First-principles data

crystal	space group	system	theory	remark	result
corundum (Al2O3)	-	complex formed by La incorporated on the Al sublattice and a Cu interstitial (La_Al–Cu_i), charge 0, spin 1/2, about C1 symmetry, nucleus: O with 3 Al at 1.78 to 1.92 Å and 1 Cu at 1.95 Å, 1.95 Å from the atom with the most spin	r2SCAN on HSE06 geometries	this charge is never the stable one	quadrupolar coupling constant χ of oxygen-17 2.17 MHz; net spin within the atom's Voronoi cell 0.143 electrons
a-GaZnO (Ga:Zn = 1:1)	-	O atom (bonded to 2 Ga and 1 Zn; 3.38 Å from the defect) at interstitial H (charge -1; as H on metal; nearest metals Zn at 1.7 Å, Zn at 1.7 Å, Zn at 2.8 Å, Zn at 3.1 Å and Ga at 3.2 Å)	DFT-r2SCAN	such values missed their lab check; a learned potential made the glass; usually not the lowest form at this charge	¹⁷O quadrupolar coupling constant C_Q 5.48 MHz; electric field gradient asymmetry parameter 0.65
monoclinic HfO2	P21/c	Ca on Hf's site next to interstitial Li, charge 0, spin 1/2, about C1 symmetry, nucleus: Hf with 7 O at 2.05 to 2.20 Å, 3.52 Å from the atom with the most spin	DFT-HSE06	this charge is never the stable one	net spin within the atom's Voronoi cell -0.004 electrons; d contribution to the site's PAW-sphere spin magnetisation -0.004 electrons
amorphous Ga2O3	-	O atom (bonded to 3 Ga; 3.59 Å from the defect) at interstitial H (charge +1; as a hydroxyl; nearest metals Ga at 2.3 Å, Ga at 2.6 Å, Ga at 2.7 Å, Ga at 2.7 Å and Ga at 2.9 Å)	DFT-r2SCAN	not checked against measurements; a learned potential made the glass; without the cell's charged background, about 0.2 eV higher per unit of positive charge; with the core hole its sign may differ	initial-state chemical shift of the O 1s binding energy from its mean in the defect-free film 0.23 eV; O 1s binding energy shift in the initial-state approximation, relative to the same atom without the defect 0.13 eV